Simulation summary

* monoclinic Bi₂WO₆ (C2/m): r2SCAN+rVV10 crystallographic density Dx 9.42 g/cm³, formation energy ΔEcp relative to the most competing phases 21 meV/atom, E_coh per atom 5.25 eV per atom [lab value: Bi2WO6 (Pca21): density = 9.5 g/cm³]
* trigonal PbBi₄Te₇ (P3̄m1): optB86b-vdW crystallographic density Dx 7.74 g/cm³, formation energy ΔEcp relative to the most competing phases 1 meV/atom [lab value: density = 7.94 g/cm³ (kochkarite, measured specific gravity, natural mineral)]
* rhombohedral Sc₄TiN₅ (R3̄m): r2SCAN crystallographic density Dx 4.53 g/cm³, formation energy ΔEcp relative to the most competing phases 5 meV/atom, E_coh per atom 6.61 eV per atom, density of states at the Fermi level 0.15 per eV per atom
* La5Pb3Se (P63/mcm): r2SCAN crystallographic density Dx 7.83 g/cm³, formation energy ΔEcp relative to the most competing phases -14 meV/atom, E_coh per atom 4.58 eV per atom, density of states at the Fermi level 0.47 per eV per atom
* trigonal Mg₃SeS₂ (P3̄m1): r2SCAN+rVV10 crystallographic density Dx 3.26 g/cm³, formation energy ΔEcp relative to the most competing phases 12 meV/atom, E_coh per atom 3.99 eV per atom
* corundum-type Mg₄Ta₂O₉ (P3̄c1): r2SCAN crystallographic density Dx 6.20 g/cm³, formation energy ΔEcp relative to the most competing phases -24 meV/atom, E_coh per atom 6.32 eV per atom
* Ti4FeZn (P4/mmm): r2SCAN crystallographic density Dx 5.75 g/cm³, formation energy ΔEcp relative to the most competing phases 20 meV/atom, E_coh per atom 4.29 eV per atom, density of states at the Fermi level 0.59 per eV per atom
* tetragonal KTaF₆ (P4₂/mcm): r2SCAN crystallographic density Dx 4.14 g/cm³, formation energy ΔEcp relative to the most competing phases -42 meV/atom, E_coh per atom 5.27 eV per atom
* orthorhombic Mg₃Zn₂Ga₃ (Pmmm): r2SCAN crystallographic density Dx 4.92 g/cm³, formation energy ΔEcp relative to the most competing phases 100 meV/atom, E_coh per atom 2.14 eV per atom, density of states at the Fermi level 0.33 per eV per atom
* zinc-blende SnGe: r2SCAN+rVV10 crystallographic density Dx 5.59 g/cm³, formation energy ΔEcp relative to the most competing phases 29 meV/atom, E_coh per atom 3.73 eV per atom, density of states at the Fermi level 0.00 per eV per atom
* monoclinic Ca₂Sb₂S₅ (P2₁/c): r2SCAN+rVV10 crystallographic density Dx 3.56 g/cm³, formation energy ΔEcp relative to the most competing phases 1 meV/atom, E_coh per atom 4.10 eV per atom [lab value: density = 3.52 g/cm³ (X-ray density, X-ray diffraction)]
* rhombohedral Ti₃Nb₃Sn₂ (R32): r2SCAN crystallographic density Dx 7.49 g/cm³, formation energy ΔEcp relative to the most competing phases 44 meV/atom, E_coh per atom 5.26 eV per atom, density of states at the Fermi level 1.26 per eV per atom
* orthorhombic TiGeO₄ (Cmmm): r2SCAN+rVV10 crystallographic density Dx 5.19 g/cm³, formation energy ΔEcp relative to the most competing phases 12 meV/atom, E_coh per atom 6.00 eV per atom
* orthorhombic CuMgGaTe₃ (C222₁): r2SCAN+rVV10 crystallographic density Dx 5.17 g/cm³, formation energy ΔEcp relative to the most competing phases 31 meV/atom, E_coh per atom 3.27 eV per atom
* MgCdSe2 (P-4m2): r2SCAN crystallographic density Dx 4.44 g/cm³, formation energy ΔEcp relative to the most competing phases 5 meV/atom, E_coh per atom 3.07 eV per atom
* Ti5Ga3B (P63/mcm): r2SCAN crystallographic density Dx 5.65 g/cm³, formation energy ΔEcp relative to the most competing phases 20 meV/atom, E_coh per atom 4.83 eV per atom, density of states at the Fermi level 0.53 per eV per atom
* Mg4ZnSe5 (Cmc21): r2SCAN+rVV10 crystallographic density Dx 3.66 g/cm³, formation energy ΔEcp relative to the most competing phases 23 meV/atom, E_coh per atom 3.57 eV per atom
* hexagonal Ca₃(BO₃)P (P6₃/mmc): r2SCAN crystallographic density Dx 2.66 g/cm³, formation energy ΔEcp relative to the most competing phases -13 meV/atom, E_coh per atom 5.65 eV per atom
* tetragonal Ga₄SnSb₂Te (I4̄2m): r2SCAN crystallographic density Dx 5.43 g/cm³, formation energy ΔEcp relative to the most competing phases 17 meV/atom
* cubic Mg₂Ir₆B (Fm3̄m): PBEsol crystallographic density Dx 16.19 g/cm³, formation energy ΔEcp relative to the most competing phases 59 meV/atom, density of states at the Fermi level 0.77 per eV per atom
* hexagonal NaBa₃Ru₂O₉ (P6₃/mmc): r2SCAN crystallographic density Dx 6.01 g/cm³, formation energy ΔEcp relative to the most competing phases -11 meV/atom, E_coh per atom 5.14 eV per atom, density of states at the Fermi level 0.31 per eV per atom
* tetragonal W₅Si₃ (I4/mcm): r2SCAN crystallographic density Dx 14.58 g/cm³, formation energy ΔEcp relative to the most competing phases 20 meV/atom, E_coh per atom 6.89 eV per atom, density of states at the Fermi level 0.46 per eV per atom [lab value: density = 14.56 g/cm³ (W5Si3-type, D8m, X-ray)]
* cubic V₂Si₂O₇ (Fd3̄m): r2SCAN+rVV10 crystallographic density Dx 4.76 g/cm³, formation energy ΔEcp relative to the most competing phases 58 meV/atom, E_coh per atom 6.42 eV per atom
* tetragonal CaGdAlO₄ (I4mm): r2SCAN crystallographic density Dx 6.02 g/cm³, formation energy ΔEcp relative to the most competing phases 5 meV/atom, E_coh per atom 6.48 eV per atom